{"formula": "second activated complex formed as HCl splits the indium–nitrogen bond of InCl2(H2O)-NHIn(OH)2(H2O) (a cluster mimicking InN) in aqueous solution", "case": "3 further explicit waters, etchant at 1 mol/L, its parts already together, a path on which the metal first binds the new group; at this point: In-N breaks and 2 H transfers", "xc": "ωB97M-V/SMD//B3LYP-D4", "WBI of the In–N bond to the leaving group": 0.10, "net atomic charge of the indium centre from intrinsic atomic orbitals [e]": 1.19, "IAO atomic charge on the departing N atom [e]": -1.02}